crystal	symmetry	method	result
NaLuW2O8	I-4	GGA-PBEsol	magnetic moment 0.00 Bohr magnetons per atom
Ar2FeScF6	Fm-3m	r²SCAN+U	calculated smallest valence-to-conduction band separation at the same k-point 3.66 eV
Cs3Er2Sb3	Cmcm	r²SCAN	E_form -0.84 eV atom⁻¹
PbB4O7	Pmn21	an optimally tuned hybrid (PBE-based)	short-range HFX fraction α_SR (tuned) 32.3 %; mean-square spread of the Wannier orbital chosen for optimal tuning 0.88 Å²